Simulation summary

Formula	System	Functional	Remark	a_iso for calcium-43 [MHz]	Anisotropic ⁴³Ca hyperfine constant b (A∥ = a + 2b) [MHz]
gallium mononitride (GaN)	Ca(Ga)–F(N), charge 0, spin 1/2, about C1 symmetry, nucleus: Ca with 1 F at 2.18 Å and 3 N at 2.21 to 2.24 Å, part of the defect, 3.12 Å from the atom with the most spin	HSE06 hybrid DFT	this charge is never the stable one; the isotropic part lacks core polarization	-25.1	-3.21